First-principles data

Sn2Pb3Se2Te3(11-20) slab (R3m), film 8.8 angstroms in thickness by HSE06 -> theoretical bandgap 1.23 eV
TaLiO3 (Cmcm) by HSEsol -> theoretical bandgap 5.19 eV [observed: TaLiO3 (R3c): band gap 4.7 eV]
Al3CuTi2(10-10) slab (P63/mmc), film 4.4 angstroms in thickness by r2SCAN+D3(BJ) -> theoretical bandgap 0.00 eV
CsLiPbSe2 (C2/m), (010) surface, 9.0 Å film by r2SCAN+rVV10 -> theoretical bandgap 2.23 eV
ordered ScTe0.5Se0.5(11-20) slab (R-3m), film 13.8 angstroms in thickness by PBEsol -> theoretical bandgap 0.00 eV
Sn4Co(010) slab (Ccce), film 11.5 angstroms in thickness by PBEsol -> theoretical bandgap 0.00 eV
NiRh2Mo (Amm2) by HSE06 -> theoretical bandgap 0.00 eV
TiZrHfSe6 (Cm) by r2SCAN+rVV10 -> theoretical bandgap 0.22 eV